DFT results

Crystal & Space group & Theory & Remark & Result \\
\hline
SrAl2B2O7 & Cmcm & r2SCAN & - & calculated minimum direct energy gap 6.12 eV \\
KNb₃O₁₂Se₂ & R3̄m, No. 166 & HSE06+D3 & - & calculated minimum direct energy gap 4.57 eV; crystal density 4.28 g/cm³; ΔE vs. competing phases 42 meV atom⁻¹ \\
I₆SrTh & P3̄1c, No. 163 & HSE06 & - & calculated minimum direct energy gap 4.23 eV \\
BrClGdI & P1̄, No. 2 & r2SCAN+D4 & - & calculated minimum direct energy gap 3.02 eV \\
F₃ITh & Pnma, No. 62 & HSE06 & - & calculated minimum direct energy gap 3.93 eV \\
InIO5 & C2/m & HSE06+D3 & - & calculated minimum direct energy gap 3.71 eV; crystal density 5.38 g/cm³; ΔE vs. competing phases 213 meV atom⁻¹ \\
Cl₆DyNa₃ & C2, No. 5 & r2SCAN+rVV10 & 4f levels left out & calculated minimum direct energy gap 5.74 eV \\
HfO₈Te₂Zr & P2₁, No. 4 & r2SCAN+D4 & - & calculated minimum direct energy gap 4.14 eV \\
Cs3I2Cl & P-3m1 & HSE06 & - & calculated minimum direct energy gap 5.39 eV \\
SiTe & R3m, No. 160 & optB88-vdW & - & calculated minimum direct energy gap 0.34 eV \\
Te₂Th & Pnma, No. 62 & r2SCAN+rVV10 & - & calculated minimum direct energy gap 0.31 eV \\
ordered PbI₁.₅Br₀.₅ & P3m1, No. 156 & HSE06 & - & calculated minimum direct energy gap 2.95 eV \\